First-principles data

crystal & space group & system & method & remark & result \\
\hline
hydroxylated anatase TiO2(001), with 4.7 terminal OH per nm² & - & etch step HBr(g) → Br (on 1 Ti) + H (on 1 O) (HBr splitting its H-Br bond, starting over Ti and O), 1.28 nm² cell & ωB97M-V//r2SCAN+rVV10 & not checked against measurements & ΔE‡ relative to the adsorbed state 0.32 eV; relative energy of the transition state, with the separated reactants as zero 0.04 eV; reverse barrier 0.54 eV; overall barrier (largest rise from any state to a later one) 0.32 eV \\
cubic Al (aluminum) & Fm3̄m & freestanding (111) thin film (t = 0.23 nm), 1 atomic layer, 300 K, current along [10-1] & PBEsol on rescaled r2SCAN geometries & not checked against measurements & width-normalized ballistic conductance at ΔEF = -0.2 eV 6.12 G₀/nm; width-normalized ballistic conductance at ΔEF = -0.1 eV 6.38 G₀/nm; width-normalized ballistic conductance at ΔEF = +0.1 eV 6.42 G₀/nm; width-normalized ballistic conductance at ΔEF = +0.2 eV 6.35 G₀/nm \\
the gas-phase dissociative electron attachment e⁻ + CdCl2 → CdCl⁻ + Cl & - & - & r2SCAN-D4//ωB97X-D3(BJ) & not checked against measurements & Eth (thermochemical, 0 K) 1.61 eV \\
a-SiBCN containing 8 at.% H (Si₂₈B₂₄N₅₄C₈H₁₀ cell) & - & reaction B-C + HF → B-F + H-C of one molecule with one B-C bond, at one 1.59 Å bond picked for a low transition state, with the attacked B bonded to 2 N and 1 C, and the leaving C to 3 B and 1 Si at angles of 99°, 116° and 126° to the bond & r2SCAN on r2SCAN+rVV10 geometries & the same calculation in r2SCAN+rVV10 missed its lab check on reaction energies; the glass is a bond-switching model; this glass's gap and easiest reactions may be those of defects & reaction energy ΔE referenced to the isolated molecule and the bare glass, negative if favorable -1.90 eV \\
bare Cu(111) & - & reaction SiMe2(C2H4CF3)(NMe2) → SiMe2(C2H4CF3)* + NMe2* (SiMe2(C2H4CF3)(NMe2) = (dimethylamino)dimethyl(3,3,3-trifluoropropyl)silane), 0.88 nm² cell & RPBE//r2SCAN+rVV10 & not checked against measurements & ΔE, separated reactants → adsorbed products 1.96 eV \\
AlHI2 adsorbed on Mo(110) & - & - & detailed balance with unit sticking on optB88-vdW//rev-vdW-DF2 & the same calculation in rev-vdW-DF2 missed its lab check on binding energies; a bond is so stretched that an adsorbate may be little more than its pieces; some starts fell apart, so it may be short-lived & log10(kd/s⁻¹) for desorption at 200 °C -25.1; log10(kd/s⁻¹) for desorption at 300 °C -17.7; log10(kd/s⁻¹) for desorption at 400 °C -12.6 \\
a-In-W-O (In:W = 14:1) containing an H_i defect & - & charge -1, as a hydroxyl whose O is bonded to In at 2.20 Å, In at 2.26 Å, In at 2.31 Å, with the next O 2.35 Å from H & r²SCAN & a learned potential made the glass; this method's wavenumbers just missed their lab check & ω(O-H), harmonic stretch 3647 1/cm; length of the O–H bond 0.970 angstrom; Bader charge of the hydrogen atom 0.56 e \\
the reaction TiI2* → TiI* + I* on Si-terminated C54-TiSi2(111) & - & - & optB88-vdW//rev-vdW-DF2 & this method puts whole depositions too far uphill & ΔE of reaction with adsorbates at infinite separation 0.14 eV \\
aqueous-phase [Co(C₂H₇NO)(H₂O)₄]2+ & - & octahedral, quartet, ligand bound by 1 alcohol OH and 1 amine N, protonated at coordinated alcohol O; ligand, in any protonation state: ethanolamine & B3LYP-D4/C-PCM with no outer waters & - & highest vibrational wavenumber in the harmonic approximation 3830 1/cm \\
non-crystalline In-Zn oxide of metal composition In:Zn = 2:1 & - & In atom (bonded to 5 O and 1 H; to 5 O without the defect; 2.09 Å from the defect) at interstitial H (charge -1; as H on metal; nearest metals In at 1.9 Å, In at 2.1 Å, In at 3.6 Å, In at 3.7 Å and In at 3.8 Å) & LAK on r2SCAN geometries & such values missed their lab check, which had only other elements; a learned potential made the glass; usually not the lowest form at this charge & ¹¹⁵In nuclear quadrupole coupling constant (C_Q) -134 MHz \\
the reaction RuO2* → RuO* + O* on Ru(0001) precovered with 5.9 N per nm² & - & 1.02 nm² cell & harmonic transition-state theory on optB88-vdW//rev-vdW-DF2 & the same calculation in rev-vdW-DF2 missed its lab check on clean surfaces' barriers & log10(kf/s⁻¹) at 200 °C 7.8; log10(kf/s⁻¹) at 300 °C 8.7; log10(kf/s⁻¹) at 400 °C 9.2; log10 kb (s⁻¹ per site, unit coverages) at 300 °C 5.8 \\
cubic scandia & - & oxygen-site fluorine, charge -1, atom: O with 4 Sc at 2.02 to 2.10 Å, 4.3 Å from the defect & HSE06 ΔSCF on r2SCAN geometries & such values missed their lab check & O 1s core-level binding energy shift from the defect-free crystal -0.48 eV \\